Simulation summary

BaMo3Se3 (barium molybdenum selenide) (P63/m, no. 176)
functional: HSE06
remark: doubtful: it includes the strain energy of another functional's geometry
energy of formation: -1.0 eV per atom

Ti3CrN4 (titanium chromium nitride) (R-3m, no. 166)
functional: r2SCAN
elastic constant C13: 166.1 GPa
elastic constant C33: 490.1 GPa
elastic constant C44: 212.9 GPa
largest spin moment on one atom: 2.388 μB
Poisson's ratio (Hill average): 0.220
longitudinal speed of sound in a polycrystal: 9.895 km/s

YLuO3 (yttrium lutetium oxide) (R3c, no. 161)
functional: SevenNet-0+D3(BJ) (machine-learned potential)
elastic constant C44: 68.82 GPa
Poisson's ratio (Hill average): 0.313
longitudinal speed of sound in a polycrystal: 5.602 km/s
transverse speed of sound in a polycrystal: 2.922 km/s
elastic Debye temperature: 404.0 K

Y-Pt-In compound Y3PtIn5 (P-62m, no. 189), (10-10) surface, thickness t = 6.4 Å
functional: HSE06
remark: doubtful
density of states within about 0.2 eV of the Fermi level: 0.671 states/eV per atom

Mn-Pt compound MnPt5 (Cmmm, no. 65), (100) surface, thickness t = 7.7 Å
functional: r2SCAN
density of states within about 0.2 eV of the Fermi level: 0.977 states/eV per atom
spin polarisation near the Fermi level: 14.56 %
largest spin moment on one atom: 4.250 μB

Ti-Pd-In compound TiPdIn (P-62m, no. 189)
functional: PBEsol
remark: without LO-TO splitting
top optical phonon: 230 cm⁻¹

Pt-Cu compound Pt3Cu2 (P-3m1, no. 164), (10-10) surface, thickness t = 7.0 Å
functional: PBEsol
surface energy: 2.3 J/m²

NiAs-type SnCu (P63/mmc), Pd substituting for Sn, 25% Pd
functional: vdW-DF-C09
density of states within about 0.4 eV of the Fermi level: 0.436 states/eV per atom

Cu2ZnSnS4 (I-4), Be substituting for Sn, 1 in 4
functional: BEEF-vdW
remark: doubtful: the moment doesn't fit the electron count, so bands are partly filled on this k-mesh
net spin moment of the cell: 0.618 μB
largest spin moment on one atom: 0.066 μB

Ca2Pd6Sb3 (calcium palladium antimonide) (P-62m, no. 189)
functional: PET-OMat-S (machine-learned potential)
energy of formation: -0.6 eV per atom

rhombohedral potassium metaniobate, hydrogen replacing oxygen (H_O), 1 out of 21
functional: r2SCAN
substitution energy: 4.2 eV

Zn2SeTe (I-42d, no. 122), (110) surface, thickness t = 6.2 Å
functional: HSE06
electron affinity: 3.3 eV

Ni4Zn3Ge (nickel zinc germanide) (I4/mmm, no. 139)
functional: r2SCAN
density of states within about 0.2 eV of the Fermi level: 0.526 states/eV per atom

Sc-Zr-Co compound Sc3ZrCo8 (R3m, no. 160), neutral vacancy on the scandium sublattice (V_Sc) (next to 12 Co, 3 Sc and 1 Zr), supercell size: 36 atoms, reference: pure elements
functional: SevenNet-l3i5 (machine-learned potential)
defect formation energy: 2.0 eV

double perovskite Ca2FeOsO6 (P21/c, no. 14), (010) surface, thickness t = 5.5 Å
functional: r²SCAN+rVV10
largest spin moment on one atom: 3.732 μB

ferrous molybdate (F-43m, no. 216)
functional: PBEsol+DMFT
largest lasting moment of a d shell in the paramagnet: 3.735 μB
largest instantaneous moment of a d shell: 3.781 μB

Pd-Zn-Al compound Pd5Zn2Al (I4/mmm, no. 139), (100) surface, thickness t = 10.0 Å
functional: PET-OMat-S (machine-learned potential)
surface energy: 1.3 J/m²

Pb2Sn6Se5S3 (Cm, no. 8)
functional: rev-vdW-DF2
energy of formation: -0.5 eV per atom

Hf5ZrC4N2 (P3m1, no. 156), neutral vacancy on the carbon sublattice (V_C) (site 3 of 4), 48 atoms/cell
functional: r2SCAN
mean outward shift of the defect site's first shell of neighbours: 0.065 Å
largest shift of a host atom: 0.068 Å

Cu6Zn5Ge (P2/m), (001) surface, 19.1 Å film
functional: PBEsol
density of states within about 0.2 eV of the Fermi level: 0.292 states/eV per atom

BiSb3W2O12 (Cm, no. 8)
functional: PET-OMAD-S (machine-learned potential)
highest zone-centre vibration of the computed cell: 913.1 cm⁻¹

Y3Pt2Ni (P21/m), Sr substituting for Y (next to 1 Ni and 6 Pt), 1 in 12
functional: PBEsol
substitution energy: 1.3 eV

Mg2Y3Sc (P4/mmm)
functional: r2SCAN
lattice constant a: 3.714 Å
lattice constant c: 12.30 Å
density: 3.525 g/cm³
mean distance to the nearest neighbour: 3.324 Å
shortest distance between two atoms: 3.314 Å

TaTi2O6 (tantalum titanium oxide) (P42/mnm, no. 136), (001) surface, thickness t = 17.9 Å
functional: PBEsol
largest spin moment on one atom: 0.000 μB